First-principles data

| compound | symmetry | system | expt. | functional | remark | surface energy [J/m2] |
|---|---|---|---|---|---|---|
| powellite (MoCaO4) | - | (001)-oriented surface, 8.7 Å slab | - | MS2 | doubtful: it includes the strain energy of another functional's geometry | 0.5 |
| zincblende AlAs | F-43m, #216 | (110)-oriented surface, 14.1 Å slab | - | MACE-MPA-0 (machine-learned potential) | - | 0.7 |
| ordered CdS0.5Se0.5 | R3m, #160 | (11-20)-oriented surface, 8.6 Å slab | - | MACE-MPA-0 (machine-learned potential) | - | 0.3 |
| InNi2La2 | P4/mbm, #127 | (100)-oriented surface, 7.5 Å slab | - | PET-OMat-S (machine-learned potential) | - | 0.9 |
| Y2O3 | R-3c | (0001) surface, 7.5 Å film | Y2O3 (cubic, Ia-3): mean surface energy 1.66 J/m² (surface enthalpy) | LDA | - | 1.7 |
| rock-salt ScN | Fm-3m | (001) surface, 20.3 Å film | - | PET-OMAD-S (machine-learned potential) | - | 1.4 |
| Cu2Pt | I4/mmm, #139 | (100)-oriented surface, 4.1 Å slab | - | EAM (force field) | doubtful: the cell's symmetry or starting geometry may have kept it from a lower structure | 2.4 |
| SnCu2MgSe4 | C2/m, #12 | (100)-oriented surface, 19.0 Å slab | - | PBE | - | 0.2 |
| PdPb2 | I4/mcm | (101) surface, 8.9 Å film | - | LDA | - | 0.8 |
| GaTaAs | C2, #5 | (001)-oriented surface, 4.5 Å slab | - | MACE-MPA-0 (machine-learned potential) | - | 1.2 |
| MoNi | P4/mmm | (101) surface, 10.7 Å film | - | SevenNet-0 (machine-learned potential) | - | 2.2 |
| AlMnCrSb | P21, #4 | (001)-oriented surface, 5.0 Å slab | - | PBE | - | 0.9 |
| Pb3SSe2 | Immm | (010) surface, 12.1 Å film | - | PBEsol | - | 0.2 |
| BiSi2NbO8 | I-4m2, #119 | (100)-oriented surface, 3.4 Å slab | - | r2SCAN | - | 0.8 |
| ScTaFeCo | P4mm | (110) surface, 6.5 Å film | - | SevenNet-l3i5 (machine-learned potential) | - | 1.5 |
| Y2InSc2N5 | Immm, #71 | (010)-oriented surface, 9.3 Å slab | - | LDA | doubtful: it includes the strain energy of another functional's geometry | 1.2 |
| Cu3Sn | P63/mmc | (0001) surface, 8.5 Å film | - | MACE-MPA-0 (machine-learned potential) | - | 0.8 |
| ordered Cd0.5Hg0.5Se | P3m1, #156 | (11-20)-oriented surface, 6.5 Å slab | - | PW91 | doubtful: it includes the strain energy of another functional's geometry | 0.3 |
| hexagonal close-packed Al | - | (10-10)-oriented surface, 7.4 Å slab | Al (fcc, Fm-3m): mean surface energy 1.169 J/m² (polycrystal, ultrasonic measurement) | r2SCAN | doubtful: it includes the strain energy of another functional's geometry | 0.9 |
| ω-Ti | - | (10-10)-oriented surface, 6.6 Å slab | Ti (phase not stated): mean surface energy 1.69 J/m² (at the melting point) | MEAM (force field) | - | 2.8 |
| MoGeSi | I4mm, #107 | (110)-oriented surface, 9.2 Å slab | - | revPBE | doubtful: it includes the strain energy of another functional's geometry | 1.8 |
| AlAg | R-3m, #166 | (11-20)-oriented surface, 8.8 Å slab | - | PBE+D3(BJ) | doubtful: it includes the strain energy of another functional's geometry | 1.4 |
| Mn2GaB | Pmn21 | (010) surface, 12.9 Å film | - | PBEsol | - | 1.8 |
| Sc2SeTe2 | P-6m2, #187 | (11-20)-oriented surface, 4.4 Å slab | - | PBE | - | 0.5 |
| epsilon-InAu3 | - | (001)-oriented surface, 10.2 Å slab | - | PET-OMAD-S (machine-learned potential) | - | 0.6 |
| BiNaS2 | R-3m, #166 | (11-20)-oriented surface, 6.1 Å slab | - | PBEsol | - | 0.7 |
| Ni5Ba2Ge4 | C2/m, #12 | (100)-oriented surface, 5.4 Å slab | - | r2SCAN | doubtful: it includes the strain energy of another functional's geometry | 1.1 |
| rutile MoO2 | - | (100)-oriented surface, 4.6 Å slab | - | PBEsol | - | 1.3 |
| β-AlNi | - | (110)-oriented surface, 10.1 Å slab | - | PBE | doubtful: it includes the strain energy of another functional's geometry | 1.5 |
| zinc-blende GaAs | F-43m | (110) surface, 16.1 Å film | surface energy 0.76 J/m² ((110) face, fracture surface energy) | Tersoff (force field) | - | 0.9 |
| Cu | Fm-3m | (111) surface, 10.3 Å film | Cu (Fm-3m): mean surface energy 1.73 J/m² (at high temperature, in vacuum or inert gas, zero creep) | PBEsol | - | 1.6 |
| MgNiO2 | R-3m | (11-20) surface, 6.0 Å film | - | PBEsol | - | 2.0 |